DFT results

With HSE06, we obtain for C$_{2}$Ge$_{2}$Si$_{3}$Sn [P$\bar{4}$m2] a theoretical VBM–CBM gap of 0.00 eV.
Calculations on AuIn3As2Se2 [P-4m2] with r²SCAN (remark: without LO-TO splitting) yield an ω$_{max}$(Γ) of 221 cm^-1.